{"compound": "half-Heusler TaFeSb", "space_group": "#216", "system": "(1 1 0)-oriented surface, 14.7 Å thick film", "method": "GGA-PBE", "remark": "doubtful", "surface energy [J/m²]": 2.04}
{"compound": "HfNi4P2", "space_group": "#136", "method": "GGA-PBEsol", "volume [Å³ per atom]": 11.8}